Simulation summary

According to PBEsol, Cr5B2P (I4/mcm) (plane: (0 0 1), along: 1 0 0) has an ideal shear strength of 31.4 GPa and a shear strain at the peak stress of 28 %.